DFT results

Formula  System  Functional  Remark  Result
formation of MoCl3* and NH3* from Mo(NH3)Cl3* on the Mo/N-terminated (001) facet of β-phase Mo2N  -  RPBE//rev-vdW-DF2  this method puts whole depositions too far uphill; the program warned about an electronic state  ΔE of reaction with adsorbates at infinite separation 0.21 eV
clean silicon (001) surface with a 2×1 reconstruction  reaction SiH2(g) → SiH2* (addition to dangling bonds; the Si atom bridges the two sites) at the two atoms of one dimer (bare Ge and bare Ge), 2.36 nm² simulation cell  rev-vdW-DF2//r2SCAN+rVV10  not checked against measurements; a structure isn't fully relaxed  energy of the product relative to the separated reactants -2.79 eV
CH3N(C)CH3(ads) → N(CH3)2(ads) + C(ads) on mixed-terminated (Al/Ni) NiAl(110)  -  RPBE//rev-vdW-DF2  not checked against measurements  ΔE of reaction with adsorbates at infinite separation 0.56 eV
amorphous SiO2 with 4.1 OH/nm²  reaction [C2H3O2]* + Ru(dmpd)2 → dmpd* + [C2H3O2]Ru(dmpd) (Ru(dmpd)2 = bis(2,4-dimethylpentadienyl)ruthenium) at a full inhibitor layer of acetic acid (bound by AcOH + OH* → C2H3O2* + H2O; 3.4 per nm²), less one molecule per cell,, 1.45 nm² periodic slab model  HSE06-D3(BJ)//r2SCAN+rVV10  not checked against measurements; a spectator ligand has slipped on or left its metal; one patch of a glass that a learned potential made; the slab has a lower form  E(adsorbed products) − E(separated reactants) 0.86 eV